Simulation summary

Mn2P (dimanganese phosphide) (I4/mcm); PBEsol; minimum optical phonon frequency ω_min at the Γ point (imaginary modes negative): 194.4 cm⁻¹
Xe (xenon) (P63/mmc), at 3 GPa; vdW-DF3-opt1; minimum optical phonon frequency ω_min at the Γ point (imaginary modes negative): 40.92 cm⁻¹